According to r2SCAN meta-GGA, K2HCl (P4/mmm) (remark: doubtful: it includes the strain energy of another functional's geometry) has a mixing energy relative to KCl and KH in the Fm$\bar{3}$m structure of 33.54 meV atom⁻¹.